Nb2CAs MAX phase | r²SCAN, from the Fermi surface | mean plasma frequency: 5.16 eV
ThW2O8 (#89) | r2SCAN | calculated band gap: 3.5 eV